Calculated properties

PBEsol+SOC gives a 2D sheet of trigonal VMg₂I₆ (#162) (1 ML) a maximum spin magnetic moment on a single atom of 2.594 μ_B and a magnitude of the largest atomic orbital magnetic moment of 0.031 μ_B. sX-LDA gives orthorhombic Cr₂O₃ (#71) (remark: not the ground state) a maximum spin magnetic moment on a single atom of 3.113 μ_B. Measurements on Cr2O3 (R-3c) find an ordered moment of 2.8 μB (for Cr, 4.2 K). HSE06 gives Bi substituting for In in monoclinic InCo₂MnN (#10) (1/6 substitution) (remark: not the ground state) a maximum spin magnetic moment on a single atom of 3.486 μ_B. HSE06 gives the (010) facet of monoclinic VSrO₃ (#11) (film thickness 7.9 Å) a maximum spin magnetic moment on a single atom of 0.798 μ_B. HSE06 predicts that the (010) surface of Cu2NiO3 (Pmmn) (4.7 Å film) (remark: not the ground state; doubtful) has a maximum spin magnetic moment on a single atom of 1.518 μ_B. r²SCAN gives trigonal Zn₈Cd₄Be₁₂Te₂₃Br (#156) (remark: doubtful: the moment doesn't fit the electron count, so bands are partly filled on this k-mesh) a maximum spin magnetic moment on a single atom of 0.042 μ_B. r²SCAN gives the (001) facet of tetragonal ULiN₂ (#141) (film thickness 13.8 Å) a maximum spin magnetic moment on a single atom of 1.131 μ_B. HSEsol gives rhombohedral Co₄SrO₈ (#166) a maximum spin magnetic moment on a single atom of 0.576 μ_B.